Calculated properties

WTiO4 (space group P21212), (100) surface, 4.6 Å film / SevenNet-l3i5 (machine-learned potential) / surface formation energy 1.17 J/m^2
(11-20) AlNiPdHf surface (space group P-3m1), 10.4 Å thick / r2SCAN meta-GGA / surface formation energy 2.04 J/m^2
Ti2Co2NiSi4 (space group P-3m1), (11-20) surface, 7.6 Å film / r2SCAN meta-GGA / surface formation energy 1.93 J/m^2
(110) HfScN2 surface (space group P4/mmm), 9.0 Å thick / r2SCAN meta-GGA / surface formation energy 1.57 J/m^2
Ca3Zn2Ge4 (space group C2/m), (010) surface, 6.3 Å film / r2SCAN meta-GGA / surface formation energy 0.93 J/m^2
(110) PdRhSc2 surface (space group P4/mmm), 4.5 Å thick / r2SCAN+SOC (remark: doubtful: it includes the strain energy of another functional's geometry) / surface formation energy 1.39 J/m^2
(110) TiSc2As3 surface (space group I4/mmm), 5.3 Å thick / SevenNet-0 (machine-learned potential) / surface formation energy 0.53 J/m^2
(100) TaYGe surface (space group P4/nmm), 8.0 Å thick / DFT-LDA (remark: doubtful: it includes the strain energy of another functional's geometry) / surface formation energy 2.01 J/m^2
(110) NiRu2Hf3 surface (space group P4/mmm), 11.3 Å thick / HSE06 hybrid DFT (remark: doubtful: it includes the strain energy of another functional's geometry) / surface formation energy 2.13 J/m^2
Nb4VMn5 (space group P4/mmm), (110) surface, 4.2 Å film / r2SCAN meta-GGA (remark: doubtful) / surface formation energy 2.08 J/m^2
(010) Sn5BaTe6 surface (space group C2/m), 20.4 Å thick / SevenNet-0 (machine-learned potential) / surface formation energy 0.23 J/m^2
(110) CuGd3O6 surface (space group P-1), 8.8 Å thick / SevenNet-0+D3(BJ) (machine-learned potential) (remark: doubtful: the cells may differ in a second way, such as a distortion that only some of them made, so their differences needn't come from the stated change) / surface formation energy 1.08 J/m^2